First-principles data

compound  space group  system  functional  result
Sc2HfIn  P4/mmm  Cd substituting for Sc, 1 in 16  GAM  density of states within about 0.4 eV of the Fermi level 0.896 states/eV per atom
M-type GdTaO4  -  Re substituting for Ta, substitution level 1/4  DFT (r2SCAN)  substitution energy 5.86 eV
RuB(110) surface  I4_1md, tetragonal  9.0 Å thick film  DFT (r2SCAN)  work function 4.23 eV
BaTiO3  Amm2, orthorhombic  Au substituting for Ti, substitution level 1/6  DFT (r2SCAN)  substitution energy 11.08 eV